Calculated properties

r²SCAN+rVV10 predicts that a short-circuited thin-film capacitor of (001)-oriented P4mm PbZr0.5Ti0.5O3 contacted by the MoO2 planes of two SrMoO3(001) electrodes (17 cation planes thick, ending in PbO, ordered alloy, cubic perovskite SrMoO3 strained to fit the film, abrupt single-domain model, at the interface that the polarization points toward) (remark: not checked against measurements) has a 2D density of Pb(film)···Sr(electrode) close contacts of 6.3 per nm², a minimum Pb(film)–Sr(electrode) interatomic distance d_min of 3.86 Å and a ⟨d⟩ of Pb(film)–Sr(electrode) contacts of 3.86 Å.

r²SCAN+rVV10 gives a short-circuited thin-film capacitor of (001)-oriented P4mm PbTiO3 contacted by the VO2 planes of two SrVO3(001) electrodes (17 cation planes thick, ending in PbO, cubic perovskite SrVO3 strained to fit the film, abrupt single-domain model, at the interface that the polarization points toward) (remark: not checked against measurements) a 2D density of Pb(film)···Sr(electrode) close contacts of 6.6 per nm², a minimum Pb(film)–Sr(electrode) interatomic distance d_min of 3.75 Å and a ⟨d⟩ of Pb(film)–Sr(electrode) contacts of 3.75 Å.